- 4H-silicon carbide, As_i defect, 4H polytype, defect charge 0, 1 unpaired electron, 1e20 cm⁻³, mean over directions: PBEsol (partly with r2SCAN force constants) + T-matrix and Boltzmann transport (remark: the same calculation in r2SCAN missed its lab check; leaves out scattering by the defect's spin or reorientation; from a small supercell, whose images affect the defect strongly; rough, as a distortion around the defect is nearly unstable) lattice thermal conductivity at room temperature with a boundary scattering length of 20 nm 20.6 W/mK, lattice thermal conductivity at room temperature with a boundary scattering length of 100 nm 37.5 W/mK, lattice thermal conductivity at room temperature with a boundary scattering length of 1000 nm 58.8 W/mK